DFT results

compound & space group & system & functional & remark & ²⁷Al isotropic hyperfine coupling constant [MHz] & axial part b of the aluminum-27 hyperfine interaction (A∥ = A_iso + 2b) [MHz] \\
\hline
AlN (aluminium nitride) & - & Sc atom occupying an Al lattice site next to an Y atom occupying an Al lattice site, charge -1, spin 1/2, about C1 symmetry, nucleus: Al with 4 N at 1.85 to 1.90 Å, 5.4 Å from the atom with the most spin & r2SCAN on HSE06 geometries & rough, as it's sensitive to the k-mesh; the isotropic part lacks core polarization & 17.3 & 0.61 \\
alpha-aluminum(III) oxide & R-3c, rhombohedral & Hf atom occupying an Al lattice site next to interstitial H, charge -1, spin 1/2, about C1 symmetry, nucleus: Al with 6 O at 1.84 to 2.00 Å, 3.45 Å from the atom with the most spin & r2SCAN on HSE06 geometries & the isotropic part lacks core polarization & 15.0 & 0.68 \\